| Compound | Symmetry | System | Functional | Remark | Result |
|---|---|---|---|---|---|
| beta-FeSO4 | - | - | r2SCAN+U and HSE06 | - | ωLO,max 1239 cm⁻¹ |
| farringtonite-type Co3P2O8 | P21/c, no. 14 | at 300 kelvin | r2SCAN+U | - | lattice thermal conductivity 3.8 W m⁻¹ K⁻¹; κL (isotopically pure) 3.8 W m⁻¹ K⁻¹; lattice contribution to the thermal conductivity with 100 nm grains 3.0 W m⁻¹ K⁻¹; phonon thermal diffusivity 1.7 mm²/s; CV per unit volume 2.28 MJ/(m³ K); heat-capacity-weighted anharmonic linewidth (% of frequency) 2.2 |
| half-Heusler VRuSb | F-43m | - | r2SCAN | signs depend on the cell's orientation | linear electro-optic coefficient r41 -1.13 pm/V |
| RhSeF | C2/m, no. 12 | at 600 kelvin | r2SCAN+rVV10 | - | cubic-to-harmonic force ratio in percent at classical thermal displacements 22; four-phonon percentage of the total scattering rate of heat-carrying phonons 10; wave-like tunneling share of κL in percent 2 |
| V2B3 | Cmcm | at 300 K | r2SCAN | metallic, and in good metals electrons carry most of the heat; the lattice part leaves out scattering by electrons, so may be too high | electronic thermal conductivity κe at 300 K estimated using the Wiedemann-Franz law 56 W m⁻¹ K⁻¹; lattice thermal conductivity 100 W m⁻¹ K⁻¹; κL (isotopically pure) 100 W m⁻¹ K⁻¹; lattice contribution to the thermal conductivity with 100 nm grains 30 W m⁻¹ K⁻¹; phonon thermal diffusivity 32 mm²/s; CV per unit volume 3.12 MJ/(m³ K); heat-capacity-weighted anharmonic linewidth (% of frequency) 0.41 |
| BaNi2P4 | I4/mmm | - | r2SCAN | - | per cent change in a-axis length for a unit-cell volume change of 1 per cent 0.31; % change in c per 1% change in cell volume 0.37 |
| Sn3Ca2O8 | C2/m, no. 12 | - | r2SCAN | - | strongest IR peak position 390 cm⁻¹; integrated IR intensity (strongest peak) 1527 km/mol; infrared intensity sum 7950 km/mol; ωLO,max 661 cm⁻¹ |
| antiperovskite Mn4N | Pm-3m | - | r2SCAN | - | magnetic moment at the N site -0.08 μB |
| Sc6Te2S | C2/m, no. 12 | - | r2SCAN | - | average volume per atom 22.1 A^3/atom |
| Ga4MnZnSe8 | C2, no. 5 | - | r2SCAN+rVV10 | - | rms displacement of Zn along the a axis at 298 K 0.113 Å; Zn rms displacement from equilibrium along b, ⟨u_b²⟩^(1/2), at 298 K 0.118 Å; 298 K rms displacement ⟨u_c²⟩^(1/2) of zinc atoms 0.112 Å; rms displacement of Mn along the a axis at 298 K 0.115 Å; Mn rms displacement from equilibrium along b, ⟨u_b²⟩^(1/2), at 298 K 0.124 Å; 298 K rms displacement ⟨u_c²⟩^(1/2) of manganese atoms 0.113 Å |
| Mo2Si | I4/mcm | - | r2SCAN | - | ρa(300 K) 50 μΩ·cm; ρ (I ∥ c) at 300 K 21 μΩ·cm |
| Sb8Se9S3 | P-1, no. 2 | electron transport | HSE06 | - | maximum PF/τ at 300 K 10 ×10¹⁰ W/(m K² s); maximum PF/τ at 600 K 23 ×10¹⁰ W/(m K² s); maximum PF/τ at 900 K 32 ×10¹⁰ W/(m K² s) |